First-principles data

compound  symmetry  case  theory  remark  result
PbFCl-type YOCl  -  N substitutional on O, 1 of 8 replaced  GGA-PBEsol  -  substitutional energy 5.86 eV
CuAs2Se  P3m1  free-standing 2D crystal, 1 layer thick  MACE-MPA-0 (machine-learned potential)  doubtful: it includes the strain energy of another functional's geometry  formation energy 0.02 eV/atom